DFT results

Calculations on defect complex of Sn_Zn and H near the interface of amorphous Al2O3 on amorphous InGaZn4O7 (a-InGaZn4O7 side of interface 1, d = 2.3 Å) with HISS (remark: one site in one model; the glass itself may hold the carrier; the same calculation in HSE06 missed its lab check) yield a +3/+1 CTL referenced to the VBM of amorphous InGaZn4O7 of 3.16 eV.

Calculations on near-interfacial V_O in an amorphous HfO2/InGaZn4O7 bilayer, both layers amorphous (at a depth of 5.1 Å in amorphous InGaZn4O7 from interface 2, with 2 Ga and 2 Zn nearest neighbors) with HSE06 (remark: one site in one model; one charge is only metastable; the defect moves or rebonds away from this site; a lower structure may be missing; this method missed its lab check) yield a +2/+1 CTL referenced to the VBM of amorphous InGaZn4O7 of 4.37 eV, a CTL (+2/+1) depth below the a-InGaZn4O7 CBM of -1.89 eV, a +2/+1 CTL referenced to the VBM of amorphous HfO2 of 4.40 eV and a CTL (+2/+1) depth below the a-HfO2 CBM of 1.16 eV.